Calculated properties

hybrid DFT (HSE06) gives Y2ScN3 in P-3m1 a lattice thermal conductivity along the most conductive direction at 300 K from the Boltzmann transport equation with HSE06 of 12.77 W/m·K. r2SCAN+U+rVV10 predicts that AlCrCl6 in C2 has a four-phonon contribution to the total scattering rate of heat-carrying phonons at 300 K (BTE, r2SCAN+U) of 6.4 % and a phonon mean free path at 50% cumulative lattice thermal conductivity at 300 K (BTE, r2SCAN+U) of 33.7 nm. DFT (r2SCAN) predicts that monoclinic LiNdO2 in P21/c (temperature: 300, carriers: electrons, doping: 19) has an AMSET peak σS² along the most favourable axis divided by σS² along the least favourable axis at equal n-type doping and 300 K of 3.4, a maximum figure of merit zT under electron doping at 300 K using an assumed lattice thermal conductivity of 0.23, a deformation potential constant E_1 for electrons of 1.1 eV, an optical dielectric constant (AMSET input) of 4.1, a static dielectric constant ε_s (AMSET input) of 16.9 and an effective polar optical phonon energy of 67 meV. Boltzmann equation in r2SCAN+rVV10 predicts that tetragonal MgCdTe2 in P-4m2 has a max-to-min anisotropy ratio of the phonon thermal conductivity at 300 K from r²SCAN BTE calculations of 1.14, a smallest eigenvalue of the κ_L tensor at 300 K (r2SCAN-BTE) of 4.85 W/m·K, a mean phonon Γ/ω (r2SCAN+vdW, 300 K) of 1.3 % and an average lattice thermal conductivity at 300 K from the Boltzmann transport equation with r2SCAN of 5.29 W/m·K. Meep, on r2SCAN gives rhombohedral TiTa4W3 in R3m a wire-grid polarizer extinction ratio at 365 nm of 36.0 dB and a WGP transmittance at 365 nm of 64 %. DFT-PBEsol gives the cubic NpPd7 (110) surface in Fm-3m a γ_surf of 1.76 J m-2. hybrid DFT (HSE06) gives cubic Cd4OSe3 in P-43m a calculated minimum direct band gap of 0.77 eV. r2SCAN+rVV10 predicts that the rhombohedral Li2Ta4O11 (01-12) surface in R-3c has a γ_surf of 1.26 J m-2.